Computed values

1. CaZr4S8 (space group C2/m): DFT (r2SCAN) bare intraband plasma frequency ħω_p 2.77 eV, lowest bare plasma energy over all polarisations 0.23 eV, lowest plasmon frequency 1.33 eV, transparency bandwidth above the plasmon resonance 0.93 eV, solar absorptivity of the opaque material 68 %, T_vis of a 10 nm film 75 %
2. tetragonal Pd6MgLa (space group P4/mmm, No. 123): DFT (r2SCAN) bare intraband plasma frequency ħω_p 3.89 eV, lowest bare plasma energy over all polarisations 3.79 eV, lowest plasmon frequency 9.46 eV, solar absorptivity of the opaque material 48 %, T_vis of a 10 nm film 25 %, spectral width of the hyperbolic regime 0.00 eV